DFT results

Crystal; Space group; Case; Theory; Wavenumber of the lowest-lying optical phonon at the Brillouin zone centre (negative if imaginary) [cm⁻¹]
NaAlSi; #129; +0.5% biaxial strain in the (110) plane; GGA-PBE; 98.44